DFT results

According to LAK on r²SCAN geometries, an In atom (bonded to 5 O; 3.70 Å from the defect) at interstitial H (charge -1; as a hydroxyl; nearest metals Zn at 2.6 Å, In at 2.7 Å, In at 2.8 Å, Zn at 2.9 Å and In at 3.1 Å) in amorphous In-Zn oxide (In:Zn = 2:1) (remark: such values missed their lab check, which had only other elements; a learned potential made the glass; it may ionize in a larger cell; metals trap two of the electrons, and in HSE06 such forms are almost never as stable as charge +1) has a ¹¹⁵In nuclear quadrupole coupling constant (C_Q) of 231 MHz. At the DFT-r2SCAN level, B migration by the interstitial mechanism in Al3Sc [Pm-3m] (at the highest saddle for diffusion in three dimensions, B next to 4 Al and 2 Sc) shows a lower local-mode energy ħω_⊥ of boron transverse to the path (frozen host) of 52 meV and an energy ħω of the higher of the two B modes transverse to the diffusion path (frozen lattice) of 105 meV. According to DFT (LDA), tetragonal (P42/nmc) ZrO2 (clamped to the polar phase's (101) plane at -1% biaxial strain, in its own lowest orientation) (remark: not checked against measurements) has a smallest of the three pseudocubic lattice parameters of 4.966 Å, an intermediate pseudocubic lattice parameter of 5.046 Å and a longest pseudocubic lattice parameter of 5.121 Å. At the HSE06 on r²SCAN geometries level, a knocked-on oxygen atom in alumina (structure: corundum, PKA coordination: 4 Al, cell: 190 atoms, temperature: 0 K, recoil angle to [11-20]: ~3°, angle from head-on to a bonded neighbor: 24°, impact parameter: 0.2 Å (O atom 4.8 Å ahead), recoil energy: 42.8 eV, one trajectory) (remark: not checked against measurements) shows a max. PE over trajectory frames (perfect lattice taken as zero) of 29.96 eV. According to PBE0-D3(BJ)//ωB97X-D3(BJ), the gas-phase dissociative electron attachment e⁻ + CuCp(SMe2) → Cu(SMe2)⁻ (as loosely held pieces) + Cp (remark: not checked against measurements; a ground state's spin is unsure) has a 0 K thermochemical threshold energy of 2.46 eV. According to DFT-HSE06, the N_O substitutional defect in the Mo(110)/m-HfO2(010)/Mo(110) heterostructure (1.4 Å from the outermost electrode layer at interface 1, site with 2 Hf + 2 Mo nearest neighbours, areal density 9.4×10¹³ cm⁻²) (remark: one site in one model; not checked against measurements) has a formation energy with the electron reservoir at the electrode Fermi level and N2 and O2 molecules as the atomic reservoirs of 2.01 eV. According to rev-vdW-DF2, a 0°-aligned MoSe2/MoSe2 bilayer with both layers on AbA sites (1 GPa out-of-plane compression, bottom-to-top site notation, anions capitalized) (remark: not checked against measurements; sensitive to the choice of valence shells) has a stacking energy (enthalpy) relative to AbA BcB of 112.67 meV per unit cell and a van der Waals gap (distance between facing atomic planes) of 3.645 Å. At the harmonic transition-state theory on r²SCAN+rVV10//rev-vdW-DF2 level, the elementary step CH3C(CH2)CH3* + * → CH3C(CH)CH3* + H* on Rh(111) (remark: the same calculation in rev-vdW-DF2 missed its lab check on barriers; the slab's lower magnetic state isn't used) shows a log10 of the forward rate constant in s⁻¹ at 200 °C of 9.9, a log10 of the forward rate constant in s⁻¹ at 300 °C of 10.5, a log10 of the forward rate constant in s⁻¹ at 400 °C of 10.8, a log₁₀(k_−1/s⁻¹), reverse step, per site with θ = 1 for each reacting adsorbate, T = 300 °C of 7.7 and a log10 of the reaction probability per incident gas molecule at 300 °C of 0.0.